Relaxed structures from a DFT study of Sb on La's site in La2O3 (P-3m1)

They can include metastable forms and reference structures, such as a clean host or a free molecule. Learned potentials proposed many of the starting structures, and made any amorphous part.

A periodic cell (La47O72Sb), relaxed in HSE06:
120
Lattice="0 13.6321 0 11.8057 -6.816 0 0 -6.816 -12.254" pbc="T T T"
O 5.987 -10.156 -12.206
O 9.751 -10.156 -12.206
O 3.977 -6.855 -12.236
O 7.869 -6.897 -12.244
O 11.761 -6.855 -12.237
O 1.935 -3.402 -12.228
O 5.923 -3.412 -12.249
O 9.815 -3.412 -12.249
O 1.997 3.414 -12.228
La 5.892 -7.948 -10.777
La 9.846 -7.948 -10.777
La 7.869 2.279 -10.784
La 3.948 -4.554 -10.736
La 11.79 -4.553 -10.736
La 0.007 -4.548 -10.748
La 7.869 -4.518 -10.744
La 1.951 -1.164 -10.731
La 5.898 -1.119 -10.728
La 9.84 -1.118 -10.728
La 3.925 2.268 -10.748
La 1.981 5.652 -10.731
O 11.776 -9.086 -10.069
O 1.982 -5.701 -10.115
O 5.913 -5.699 -10.078
O 9.825 -5.699 -10.078
O 3.939 -2.278 -10.087
O 11.799 -2.278 -10.087
O 7.869 -2.24 -10.084
O 1.949 1.115 -10.115
O 5.925 1.157 -10.078
O 9.813 1.157 -10.078
O 3.962 4.546 -10.069
O 7.869 -9.078 -9.92
O 0.041 -4.572 -8.363
O 7.869 -4.488 -8.35
O 3.891 2.243 -8.363
O 6.048 -8.035 -8.271
O 9.69 -8.035 -8.271
O 3.944 -4.555 -8.306
O 11.793 -4.555 -8.306
O 1.957 -1.156 -8.302
O 5.893 -1.117 -8.285
O 9.845 -1.116 -8.284
O 7.869 2.453 -8.279
O 1.975 5.66 -8.302
Sb 7.869 4.551 -7.888
La 7.869 -2.241 -7.653
La 1.948 1.116 -7.662
La 1.984 7.932 -7.662
La 11.786 -9.135 -7.63
La 5.947 -5.674 -7.635
La 9.79 -5.674 -7.635
La 3.931 -2.282 -7.646
La 5.877 1.182 -7.635
La 9.861 1.182 -7.635
La 0.001 4.535 -7.646
La 3.952 4.497 -7.63
O 11.753 -6.86 -6.157
O 7.869 0.1 -6.168
O 3.985 6.772 -6.157
O 7.869 -6.467 -6.097
O 1.959 -3.417 -6.138
O 5.882 -3.423 -6.141
O 9.855 -3.423 -6.141
O 3.915 0.01 -6.128
O 5.585 3.236 -6.09
O 10.153 3.236 -6.09
O 1.973 3.399 -6.138
O 0.017 6.826 -6.128
La 9.837 -7.964 -4.666
La 7.869 2.263 -4.66
La 5.901 5.668 -4.666
La 3.951 -4.542 -4.606
La 7.869 -4.548 -4.621
La 11.787 -4.542 -4.607
La 1.953 -1.138 -4.605
La 5.885 -1.122 -4.619
La 9.853 -1.122 -4.619
La 3.921 2.272 -4.608
La 1.98 5.678 -4.605
La 0.011 9.088 -4.608
O 3.923 -2.27 -3.961
O 7.869 -2.221 -4.002
O 0.009 4.546 -3.961
O 7.869 4.532 -4.016
O 9.859 -5.707 -3.945
O 1.913 1.118 -3.939
O 5.917 1.13 -3.942
O 9.821 1.131 -3.942
O 3.936 4.568 -3.928
O 11.802 4.568 -3.928
O 2.019 7.934 -3.939
O 5.879 7.924 -3.945
O 7.869 -4.544 -2.174
O 5.889 -1.135 -2.192
O 9.849 -1.134 -2.192
O 7.869 2.267 -2.186
O 5.92 5.663 -2.196
O 9.818 5.663 -2.197
O 11.783 -4.53 -2.144
O 1.967 -1.133 -2.149
O 3.92 2.265 -2.132
O 1.965 5.683 -2.15
O 0.013 9.082 -2.133
O 3.955 9.102 -2.143
La 7.869 -2.262 -1.551
La 9.824 -5.71 -1.539
La 3.93 -2.257 -1.521
La 1.942 1.14 -1.513
La 5.9 1.135 -1.535
La 9.838 1.136 -1.535
La 7.869 4.526 -1.544
La 0.002 4.559 -1.521
La 3.947 4.551 -1.517
La 11.79 4.551 -1.518
La 5.914 7.922 -1.539
La 1.99 7.956 -1.514
O 3.97 6.812 -0.01
O 7.869 6.845 -0.007
O 11.767 6.812 -0.011

A periodic cell (La47O72Sb, charge -1, net moment 1 μB), relaxed in HSE06:
120
Lattice="0 13.6321 0 11.8057 -6.816 0 0 -6.816 -12.254" pbc="T T T"
O 9.812 -10.251 -12.251
O 8.1 -7.083 -12.157
O 11.798 -6.85 -12.19
O 9.77 -3.407 -12.239
O 7.888 0.092 -12.231
O 1.642 -3.239 -12.125
O 6.082 -3.011 -12.106
La 5.99 -7.928 -10.786
La 3.963 -4.459 -10.821
La 7.841 -4.457 -10.788
La 1.965 5.625 -10.762
La 11.796 -11.324 -10.725
La 9.804 -7.932 -10.691
La 11.78 -4.581 -10.746
La 1.864 -1.171 -10.73
La 5.934 -1.101 -10.688
La 9.849 -1.126 -10.747
La 3.959 2.257 -10.717
La 7.882 2.269 -10.698
O 2.036 -5.699 -10.235
O 5.885 -5.62 -10.147
O 9.806 -5.637 -10.059
O 3.909 -2.252 -10.103
O 1.971 1.143 -10.106
O 0.03 4.517 -10.142
O 3.972 4.547 -10.146
O 7.863 -9.122 -9.995
O 11.726 -9.109 -9.972
O 7.914 -2.215 -10.005
O 9.828 1.132 -10.046
O 5.919 1.192 -10.032
O 5.914 -7.863 -8.387
O 1.969 5.675 -8.377
O 0.052 -4.58 -8.294
O 3.919 -4.532 -8.298
O 7.844 -4.512 -8.317
O 11.797 -4.549 -8.308
O 1.9 -1.171 -8.334
O 9.936 -1.165 -8.349
O 3.949 2.258 -8.253
O 9.819 -7.91 -8.18
O 5.881 -1.099 -8.19
O 7.871 2.27 -8.175
La 5.908 -5.634 -7.689
La 1.954 1.088 -7.673
La 0.032 4.533 -7.663
La 3.988 4.578 -7.704
La 1.988 7.924 -7.682
La 11.773 -9.127 -7.605
La 9.798 -5.629 -7.645
La 3.878 -2.257 -7.646
La 7.919 -2.221 -7.625
La 9.859 1.09 -7.623
La 5.926 1.158 -7.555
La 7.82 4.583 -7.607
O 5.79 3.708 -6.253
O 8.155 -0.157 -6.242
O 3.624 -0.087 -6.167
O 7.797 -6.743 -6.146
O 1.965 -3.42 -6.11
O 5.862 -3.381 -6.079
O 9.866 -3.417 -6.145
O 2.043 3.37 -6.101
O 9.903 3.372 -6.083
O 0.086 6.755 -6.146
O 3.89 6.751 -6.11
O 0.083 0.04 -6.028
O 5.923 1.134 -4.878
La 3.897 2.279 -4.798
La 9.841 -7.952 -4.61
La 7.84 -4.551 -4.623
La 3.914 -4.547 -4.629
La 5.887 -1.193 -4.638
La 9.864 -1.178 -4.638
La 1.956 -1.099 -4.591
La 0.008 2.245 -4.598
La 7.953 2.275 -4.619
La 1.993 5.651 -4.581
La 5.868 5.687 -4.631
La 0.014 9.074 -4.599
O 7.855 4.565 -4.056
O 9.825 -5.688 -3.979
O 7.851 -2.264 -3.981
O 9.878 1.088 -3.992
O 0.049 4.506 -3.97
O 5.877 7.974 -3.973
O 3.915 -2.284 -3.944
O 11.788 4.528 -3.936
O 1.963 7.929 -3.937
O 2.055 1.21 -3.822
O 3.949 4.393 -3.828
O 7.958 2.307 -2.307
O 11.76 -4.565 -2.176
O 7.866 -4.538 -2.212
O 9.847 -1.161 -2.22
O 5.889 -1.132 -2.192
O 5.909 5.716 -2.218
O 9.809 5.669 -2.186
O 3.919 9.055 -2.196
O 1.922 -1.148 -2.126
O 11.773 2.242 -2.14
O 1.982 5.689 -2.146
La 7.824 4.484 -1.553
La 9.78 -5.689 -1.515
La 3.899 -2.347 -1.538
La 7.889 -2.259 -1.515
La 11.798 -2.278 -1.503
La 1.822 1.094 -1.453
La 9.754 1.095 -1.545
La 11.755 4.514 -1.522
La 1.955 7.951 -1.502
La 5.912 7.971 -1.519
Sb 5.348 0.859 -1.439
La 3.986 4.665 -1.431
O 3.834 2.323 -1.185
O 4.084 -0.19 -0.17
O 5.928 -3.425 -0.031
O 3.992 6.843 -0.045
O 11.779 6.809 -0.036
O 1.992 10.205 -0.036

A periodic cell (La47O72Sb, charge -2), relaxed in HSE06:
120
Lattice="0 13.6321 0 11.8057 -6.816 0 0 -6.816 -12.254" pbc="T T T"
O 2.018 -3.429 -12.251
O 0.006 -0.017 -12.25
O 5.916 -10.195 -12.236
O 3.987 -6.844 -12.244
O 1.961 3.401 -12.237
La 0.03 -4.575 -10.775
La 7.867 -4.483 -10.773
La 5.893 -1.144 -10.751
La 7.869 2.236 -10.758
La 1.947 5.656 -10.754
La 5.849 -7.923 -10.744
La 9.87 -7.939 -10.679
La 3.945 -4.536 -10.747
La 1.967 -1.16 -10.741
La 9.846 -1.134 -10.744
La 0.002 2.266 -10.75
La 3.941 2.279 -10.738
O 9.807 -5.635 -10.172
O 0.021 -2.328 -10.158
O 2.01 -5.71 -10.123
O 5.926 -5.629 -10.139
O 3.936 -2.273 -10.077
O 11.798 -2.289 -10.089
O 7.871 -2.216 -10.087
O 1.945 1.106 -10.123
O 5.883 1.104 -10.129
O 9.876 1.132 -10.146
O 3.89 4.541 -10.119
O 7.885 -9.064 -10.021
O 10.096 -7.808 -8.38
O 0.076 -4.585 -8.381
O 7.884 -4.456 -8.368
O 5.753 -7.743 -8.307
O 11.782 -4.552 -8.315
O 3.95 -4.529 -8.306
O 1.95 -1.171 -8.299
O 5.885 -1.115 -8.298
O 9.867 -1.129 -8.303
O 7.976 2.073 -8.322
O 3.82 2.206 -8.337
O 1.965 5.655 -8.314
Sb 7.154 4.137 -8.069
La 11.763 -9.144 -7.659
La 9.784 -5.692 -7.665
La 5.848 1.179 -7.695
La 3.933 4.475 -7.689
La 2.018 7.921 -7.653
La 5.969 -5.587 -7.637
La 3.93 -2.266 -7.629
La 7.878 -2.207 -7.645
La 1.904 1.091 -7.647
La 9.937 1.148 -7.637
La 0.001 4.524 -7.632
O 2.022 -3.453 -6.09
O 5.916 -3.354 -6.139
O 9.862 -3.336 -6.097
O 3.893 -0.013 -6.117
O 7.889 -0.034 -6.071
O 10.196 3.198 -6.053
O 1.928 3.387 -6.119
O 0.057 6.8 -6.119
O 3.869 6.844 -6.055
O 7.905 -6.415 -6.042
O 0.024 0.021 -6.046
O 5.658 3.267 -5.969
La 9.839 -7.931 -4.686
La 7.883 2.27 -4.671
La 5.905 5.681 -4.676
La 3.911 -4.557 -4.593
La 7.88 -4.537 -4.594
La 1.964 -1.128 -4.595
La 5.917 -1.136 -4.608
La 9.833 -1.142 -4.591
La 0.009 2.274 -4.588
La 3.95 2.271 -4.598
La 1.976 5.691 -4.596
La 0.004 9.095 -4.582
O 7.886 4.55 -4.029
O 9.872 -5.677 -3.92
O 3.935 -2.274 -3.939
O 7.874 -2.235 -3.911
O 1.952 1.129 -3.904
O 5.939 1.119 -3.938
O 9.822 1.121 -3.914
O 0.006 4.545 -3.913
O 3.937 4.568 -3.934
O 11.804 4.579 -3.926
O 1.988 7.933 -3.881
O 5.875 7.945 -3.944
O 5.891 -1.141 -2.172
O 7.877 2.293 -2.196
O 5.926 5.68 -2.225
O 9.822 5.693 -2.216
O 7.86 -4.552 -2.148
O 1.979 -1.136 -2.144
O 9.848 -1.135 -2.143
O 0.008 2.278 -2.112
O 3.956 2.265 -2.145
O 11.793 2.276 -2.11
O 1.966 5.67 -2.134
O 3.935 9.09 -2.132
La 7.881 4.553 -1.566
La 9.829 -5.679 -1.519
La 3.942 -2.272 -1.515
La 7.871 -2.265 -1.487
La 11.803 -2.259 -1.494
La 1.983 1.139 -1.509
La 5.932 1.12 -1.527
La 9.822 1.13 -1.512
La 3.955 4.552 -1.526
La 11.784 4.564 -1.524
La 1.965 7.945 -1.485
La 5.9 7.935 -1.534
O 7.822 -0.015 -0.052
O 9.765 -3.413 -0.001
O 5.922 3.469 -0.011
O 9.802 3.48 -0.026
O 3.956 6.78 -0.028
O 7.868 6.842 -0.011
O 0.004 13.59 -0.015
